Simulation summary

* MoGe2 (molybdenum digermanide) (Pnma), biaxial ε∥ = -1.5%, (001) plane: GGA-PBEsol maximum distance from Mo to its first-shell neighbors 2.882 Å, lattice strain perpendicular to the (001) planes 0.846 %
* Mo4Re (C2/m), -0.5% biaxial strain in the (001) plane: GGA-PBEsol maximum distance from Mo to its first-shell neighbors 2.721 Å, lattice strain perpendicular to the (001) planes 0.499 %
* TiMoNb3Ru5 (Pm), +3% uniaxial strain along [100]: GGA-PBE maximum distance from Mo to its first-shell neighbors 2.704 Å, avg. transverse strain εT -0.983 %
* Cr1 Mo1 O6 (P21/m), biaxial ε∥ = -2.25%, (001) plane: rev-vdW-DF2 maximum distance from Mo to its first-shell neighbors 1.899 Å, lattice strain perpendicular to the (001) planes 3.762 %
* Mo1 O6 W1 (Pmm2), biaxial ε∥ = -1%, (010) plane: GGA-PBEsol maximum distance from Mo to its first-shell neighbors 1.893 Å, lattice strain perpendicular to the (010) planes 0.345 %
* Mo1 W1 Zr1 (Imma), biaxial ε∥ = +1%, (001) plane: GGA-PBEsol maximum distance from Mo to its first-shell neighbors 2.685 Å, lattice strain perpendicular to the (001) planes -1.100 %
* W3MoO12 (Pmm2), -1.5% uniaxial strain along [001]: GGA-PBEsol maximum distance from Mo to its first-shell neighbors 1.893 Å, avg. transverse strain εT 0.265 %
* ZrWMo2N4 (P2/m), +1.5% uniaxial strain along [010]: r²SCAN maximum distance from Mo to its first-shell neighbors 2.236 Å, avg. transverse strain εT -0.406 %
* Mo1 O9 W2 (Cmmm), -1.6% strain applied along the [001] axis: GGA-PBE maximum distance from Mo to its first-shell neighbors 1.914 Å, avg. transverse strain εT 0.117 %
* Mo4 S5 Se1 Te2 (Cm), biaxial ε∥ = +1.5%, (100) plane: rev-vdW-DF2 maximum distance from Mo to its first-shell neighbors 2.730 Å, lattice strain perpendicular to the (100) planes -0.728 %
* Mo1 S8 W3 (Pmm2), biaxial ε∥ = -2.4%, (010) plane: PBE+D3(BJ) maximum distance from Mo to its first-shell neighbors 2.390 Å, lattice strain perpendicular to the (010) planes 0.817 %
* Mo1 Ta1 W1 (Fmm2): GGA-PBE maximum distance from Mo to its first-shell neighbors 2.800 Å